v2-sregTM run on rhombohedral calcium bismuth zirconium oxide CaBi2ZrO6 (R3, no. 146), at 1.5 GPa finished: calculated minimum direct band gap = 3.370 eV